Calculated properties

[r²SCAN] V_O + Cl near the interface of o-HfO2(100) on amorphous SiO2, 0.7 Å into the orthorhombic HfO2 from interface 1 (remark: one site in one model; a lower state of another sort isn't counted; not checked against measurements): reaction energy for defect passivation by Cl2 molecules (negative for exothermic), Fermi level at gap centre of orthorhombic-phase HfO2 = -1.05 eV, passivation reaction energy (negative if exothermic) from HCl, releasing 1/2 H2 (Fermi level at mid-gap of orthorhombic HfO2) = -0.08 eV
[HISS] a Si dangling bond (backed by three O) with added Cl near the interface of SiO2 on Si0.75Ge0.25(001) strained to Si, 3.6 Å into the amorphous SiO2 from interface 2 (remark: one site in one model; the site was built around H, so may be tight; a lower structure may be missing; not checked against measurements): passivation reaction energy relative to Cl2 molecules, with the Fermi level at Si0.75Ge0.25 midgap (negative if exothermic) = -3.74 eV, energy of passivation by HCl with release of 1/2 H2 (exothermic if negative), Fermi level at mid-gap of Si0.75Ge0.25 = -2.72 eV
[r²SCAN] Si_2Ge≡Ge• dangling bond with added Cl, near the SiO2/relaxed Si0.5Ge0.5(001) interface, 1.4 Å into the Si0.5Ge0.5 from interface 1 (remark: one site in one model; the site was built around H, so may be tight; a lower structure may be missing; not checked against measurements): passivation reaction energy relative to Cl2 molecules, with the Fermi level at Si0.5Ge0.5 midgap (negative if exothermic) = -1.67 eV, energy of passivation by HCl with release of 1/2 H2 (exothermic if negative), Fermi level at mid-gap of Si0.5Ge0.5 = -0.70 eV
[HSE] Cl-decorated Si dangling-bond defect (two Si-Si back bonds, one Si-O back bond) close to the Si(001)-HfSiO4 interface, 0.6 Å into the Si from interface 2, the lower (001) face of Si against HfSiO4 (remark: one site in one model; the site was built around H, so may be tight; a lower structure may be missing; not checked against measurements): passivation energy relative to Cl2 molecules (negative if exothermic) with the Fermi level at Si midgap = -2.31 eV, defect passivation energy with HCl as the reactant and 1/2 H2 as the byproduct (Fermi energy at the center of the silicon bandgap, negative if exothermic) = -1.33 eV
[HISS] Si_2Ge≡Ge• dangling bond with added Cl, near the SiO2/relaxed Si0.25Ge0.75(001) interface, 0.9 Å into the Si0.25Ge0.75 from interface 1 (remark: one site in one model; the site was built around H, so may be tight; a lower structure may be missing; not checked against measurements): passivation reaction energy relative to Cl2 molecules, with the Fermi level at Si0.25Ge0.75 midgap (negative if exothermic) = -2.20 eV, energy of passivation by HCl with release of 1/2 H2 (exothermic if negative), Fermi level at mid-gap of Si0.25Ge0.75 = -1.18 eV